Calculated properties

crystal; space group; functional; result
orthorhombic Sc₂TiCo₃; Cmmm, No. 65; r2SCAN meta-GGA; "site moments (Sc) -0.30 μB; site moments (Ti) -0.55 μB"
triclinic CsTl₂NpI₈; P1̄, No. 2; r²SCAN+U; site moments (Np) 3.17 μB
monoclinic Fe₂CrCl₈; Cm, No. 8; r²SCAN+U+rVV10; site moments (Cr) -2.73 μB
orthorhombic CsNiPuS₃; Cmcm, No. 63; r²SCAN+rVV10; "site moments (Ni) -1.02 μB; site moments (Pu) 4.20 μB"
rhombohedral MnFe₃Co₈Ga₄; R3̄m, No. 166; r2SCAN meta-GGA; site moments (Mn) 3.06 μB
monoclinic Na₄CuTeO₆; C2/c, No. 15; r2SCAN meta-GGA; site moments (Cu) 0.64 μB
trigonal Np₂AmO₆; P3̄m1, No. 164; r2SCAN meta-GGA; "site moments (Np) 2.45 μB; site moments (Am) 5.16 μB"
orthorhombic ordered Ba₀.₆Ca₀.₄; Cmcm, No. 63; r2SCAN meta-GGA; site moments (Ca) -0.07 μB